DFT results

At the DFT (PBEsol) level, hexagonal Zr2Te (P63/mmc) (at the lattice parameters of Ti2Te) shows a K0 of 196 GPa. According to DFT (PBEsol), monoclinic Cu2CdSiSSe3 (Cm) has a K0 of 73 GPa. At the PET-OMat-S (machine-learned potential) level, tetragonal Ti6In2N (P4/mmm) shows a K0 of 121 GPa. At the SevenNet-0 (machine-learned potential) level, tetragonal TaNiGe (P4/nmm) shows a K0 of 185 GPa.